trigonal Ga3AlAs3Sb [P3m1, trigonal] was studied in DFT (LDA), where its formation energy per atom equals -0.25 eV/atom.
InGaAl2Sb4 [Pmm2] was studied in r2SCAN+D4 (remark: doubtful: it includes the strain energy of another functional's geometry), where its formation energy per atom equals -0.21 eV/atom.
Within DFT (LDA), MoSTe [R3m] is found to have a formation energy per atom of -0.65 eV/atom.
Within SevenNet-0+D3(BJ) (machine-learned potential), rhombohedral Y6ScInN8 [R-3m, rhombohedral] is found to have a formation energy per atom of -1.64 eV/atom.
Within DFT-PBE, Hf9W3CrAs [P63/mmc] is found to have a formation energy per atom of -0.24 eV/atom.
Within rVV10, cubic Ti3Ag [Pm-3n, cubic] is found to have a formation energy per atom of 0.03 eV/atom.
Within MACE-MPA-0+D3(BJ) (machine-learned potential), rhombohedral InAlO3 [R3m, rhombohedral] is found to have a formation energy per atom of -2.25 eV/atom.
Within PBE+U, hexagonal Ba3Mo2MnO9 [P6_3/mmc, hexagonal] is found to have a formation energy per atom of -2.62 eV/atom.
tetragonal V2O2Se [I4/mmm, tetragonal] was studied in DFT (r2SCAN) (remark: doubtful: it includes the strain energy of another functional's geometry), where its formation energy per atom equals -1.89 eV/atom.
cubic NaLaHfZrO6 [F-43m, cubic] was studied in DFT (r2SCAN), where its formation energy per atom equals -3.45 eV/atom.
trigonal In2AlN2As [P3m1, trigonal] was studied in revTPSS (remark: doubtful: it includes the strain energy of another functional's geometry), where its formation energy per atom equals -0.20 eV/atom.
orthorhombic W2C (tungsten hemicarbide) [Pnnm, orthorhombic] was studied in revTPSS, where its formation energy per atom equals -0.09 eV/atom. In the lab, W2C (phase not stated) shows a formation enthalpy of -26.359 kJ/mol (298 K).